DFT-HSE06 gives the Be_Ga-Al_Ga associate in wurtzite gallium nitride (P63mc, no. 186) (charge 0, spin 1/2, about Cs symmetry, nucleus: N with 1 Al at 1.90 Å and 3 Ga at 1.96 Å, 2.91 Å from the atom with the most spin) a nitrogen-14 hyperfine interaction tensor eigenvalue closest to zero of 1.79 MHz, a principal component of A(¹⁴N) with the second-largest magnitude of 1.82 MHz, a ¹⁴N HFC tensor principal value of greatest magnitude of 8.92 MHz and a core-polarization contribution to the ¹⁴N isotropic hyperfine coupling constant of -2.22 MHz.
DFT-HSE06 predicts that Ag on Zn's site next to N on O's site in wurtzite ZnO (P63mc) (charge 0, spin 1, about C1 symmetry, nucleus: N with 3 Zn at 1.97 to 2.08 Å and 1 Ag at 2.02 Å, part of the defect and with the most spin) (remark: the ground state is unsure) has a nitrogen-14 hyperfine interaction tensor eigenvalue closest to zero of -9.43 MHz, a principal component of A(¹⁴N) with the second-largest magnitude of 28.8 MHz, a ¹⁴N HFC tensor principal value of greatest magnitude of 30.7 MHz and a core-polarization contribution to the ¹⁴N isotropic hyperfine coupling constant of -26.9 MHz.
DFT-HSE06 gives the H_i-Mg_Al associate in wurtzite aluminum nitride (charge +1, spin 1/2, about Cs symmetry, nucleus: N with 3 Al at 1.91 Å and 1 Mg at 2.23 Å, with the most spin) a nitrogen-14 hyperfine interaction tensor eigenvalue closest to zero of -14.2 MHz, a principal component of A(¹⁴N) with the second-largest magnitude of -14.3 MHz, a ¹⁴N HFC tensor principal value of greatest magnitude of 75.3 MHz and a core-polarization contribution to the ¹⁴N isotropic hyperfine coupling constant of -29.7 MHz.